{"formula": "Ac₂CoSnO₆", "sg": "C2/m, No. 12", "case": "Al-for-Co substitution, 1 of 4 replaced", "xc": "r2SCAN meta-GGA", "remark": "not the ground state", "total spin magnetic moment of the cell [μ_B]": 8, "maximum local spin moment [μ_B]": 2.429}
{"formula": "Ga₃PAs₂", "sg": "Pm, No. 6", "case": "neutral Ga-on-As antisite defect (site 2 of 4), 24-atom simulation cell, with respect to the elemental phases", "xc": "DFT (PBEsol)", "remark": "doubtful", "defect formation energy [eV]": 1.64}
{"formula": "In₄S₂Se₃Te", "sg": "Pm, No. 6", "case": "ultrathin sheet, 1-layer slab", "xc": "PET-OMat-S (machine-learned potential)", "remark": "doubtful: it includes the strain energy of another functional's geometry", "E_f [eV per atom]": -0.45}
{"formula": "In2AlSb3", "sg": "Cmc21", "xc": "DFT (PBEsol)", "lattice parameter a [Å]": 5.915, "cell parameter along the b axis [Å]": 6.073, "cell length c [Å]": 17.17}
{"formula": "(112̄0) BaPdAg₂ surface", "sg": "R3̄m, No. 166", "case": "film 6.9 angstroms in thickness", "xc": "HSE06 hybrid DFT", "work function φ [eV]": 3.30}
{"formula": "(001) NbPtSi surface", "sg": "Pnma, No. 62", "case": "film 14.7 angstroms in thickness", "xc": "HSE06 hybrid DFT", "work function φ [eV]": 4.58}
{"formula": "ZrGeSiN₄", "sg": "I2₁2₁2₁, No. 24", "case": "neutral N vacancy (4-fold site), 28-atom supercell", "xc": "r2SCAN meta-GGA", "largest host-atom relaxation distance [Å]": 0.371}
{"formula": "(100) YScSb surface", "sg": "P4/nmm, No. 129", "case": "film 6.4 angstroms in thickness", "xc": "r2SCAN+SOC", "work function φ [eV]": 3.51}
{"formula": "CaF2", "sg": "Fm-3m", "case": "Co substituting for Ca, 1 in 8", "xc": "DFT-LDA", "total spin magnetic moment of the cell [μ_B]": 3, "maximum local spin moment [μ_B]": 2.760}
{"formula": "(112̄0) Ru₂Ir₂CuAl₃ surface", "sg": "R3̄m, No. 166", "case": "film 10.5 angstroms in thickness", "xc": "HSE06 hybrid DFT", "work function φ [eV]": 4.90}
{"formula": "Pb₄SnSe₂Te₃", "sg": "Imm2, No. 44", "xc": "HSE06 hybrid DFT", "computed minimum direct energy gap [eV]": 0.707}
{"formula": "IrO3", "sg": "R-3c", "case": "(11-20) surface, 12.0 Å film", "xc": "MS-PBEl", "remark": "doubtful: it includes the strain energy of another functional's geometry", "γ_surf [J/m²]": 0.73}
{"formula": "(010) Sc₄S₅Se surface", "sg": "C2/m, No. 12", "case": "film 7.4 angstroms in thickness", "xc": "HSE06 hybrid DFT", "computed band gap [eV]": 2.46}
{"formula": "BaAgAsTe₃", "sg": "P2₁/m, No. 11", "xc": "HSE06 hybrid DFT", "computed minimum direct energy gap [eV]": 0.700}
{"formula": "ThCd2", "sg": "P6/mmm", "xc": "HISS", "computed band gap [eV]": 0.00}
{"formula": "Ga₂TeS", "case": "neutral S-on-Te antisite defect in a sheet, 32-atom supercell", "xc": "r2SCAN+D3(BJ)-ATM", "remark": "doubtful", "ionisation energy [eV]": 5.82}
{"formula": "Ca₂LaIn₉", "sg": "P4/mmm, No. 123", "case": "Sr-for-Ca substitution, 1 of 4 replaced", "xc": "HSE06 hybrid DFT", "substitution energy E_sub [eV]": 0.11}
{"formula": "MoCoNi₂", "sg": "I4/mmm, No. 139", "case": "neutral Co vacancy, 36-atom supercell", "xc": "r2SCAN+rVV10", "density of states N(E) averaged over approximately EF ± 0.4 eV [states/eV per atom]": 0.989}
{"formula": "Ti₂Pd₅", "sg": "P1̄, No. 2", "case": "neutral Pd vacancy (next to 8 Pd and 4 Ti), 28-atom cell, Pd-rich growth conditions", "xc": "r2SCAN meta-GGA", "defect formation energy [eV]": 2.00}
{"formula": "MgHf₂O₅", "sg": "Cmc2₁, No. 36", "case": "neutral O vacancy (site 3 of 5), 32-atom supercell", "xc": "HISS", "computed largest energy gap near the Fermi level [eV]": 3.637, "computed E_LUMO − E_HOMO [eV]": 3.422}
{"formula": "(110) LaSO surface", "sg": "Cmce, No. 64", "case": "film 8.0 angstroms in thickness", "xc": "DFT-LDA", "remark": "doubtful: it includes the strain energy of another functional's geometry", "γ_surf [J/m²]": 1.17}
{"formula": "hafnium nitride (HfN)", "case": "(112̄0)-oriented film, thickness ≈ 8 Å, Ti substituted for the outermost Hf", "xc": "r2SCAN meta-GGA", "density of states N(E) averaged over approximately EF ± 0.2 eV [states/eV per atom]": 0.383}
{"formula": "La3PdSn3Ge2", "sg": "P-62m", "case": "(10-10) surface, 19.8 Å film", "xc": "r2SCAN meta-GGA", "work function φ [eV]": 2.59}
{"formula": "Ga₃Al₂As₅", "sg": "Cm, No. 8", "xc": "r2SCAN meta-GGA", "lattice parameter a [Å]": 6.948, "cell parameter along the b axis [Å]": 4.012, "cell length c [Å]": 16.52}
{"formula": "NiBiTe", "sg": "P3m1, No. 156", "case": "Sb-for-Bi substitution, 1 of 9 replaced", "xc": "rev-vdW-DF2", "substitution energy E_sub [eV]": -0.11}
{"formula": "rubidium hydrosulfide (RbHS)", "sg": "P2₁/m, No. 11", "case": "(010) surface plane, film 10.1 angstroms in thickness", "xc": "r2SCAN+D3(BJ)", "computed minimum direct energy gap [eV]": 3.601}
{"formula": "(110) Ta₂NbRu₂Cu surface", "sg": "P4mm, No. 99", "case": "film 6.4 angstroms in thickness", "xc": "DFT (PBEsol)", "work function φ [eV]": 4.45}
{"formula": "SnPtS₄", "sg": "P3̄m1, No. 164", "case": "neutral interstitial Sn, 36-atom supercell", "xc": "HSE06+D3(BJ)", "remark": "doubtful", "total spin magnetic moment of the cell [μ_B]": 0.500, "maximum local spin moment [μ_B]": 0.027}
{"formula": "monoclinic aluminum niobate", "case": "Ir-for-Nb substitution, 25% Ir doping", "xc": "DFT (PBEsol)", "remark": "doubtful: differences from other cells or methods may come from unequal k-meshes, smearings or other settings", "maximum local spin moment [μ_B]": 0.771}
{"formula": "chalcopyrite CuBS₂", "case": "Pt-for-B substitution, 1 of 8 replaced", "xc": "r2SCAN meta-GGA", "total spin magnetic moment of the cell [μ_B]": 1, "maximum local spin moment [μ_B]": 0.293}
{"formula": "YScPt₂", "sg": "P2₁/m, No. 11", "case": "Ta-for-Y substitution, 1 of 8 replaced", "xc": "r2SCAN meta-GGA", "density of states N(E) averaged over approximately EF ± 0.4 eV [states/eV per atom]": 0.487}
{"formula": "(101̄0) RhPt₃ surface", "sg": "R3̄m, No. 166", "case": "film 7.9 angstroms in thickness", "xc": "HSE06 hybrid DFT", "computed band gap [eV]": 0.00}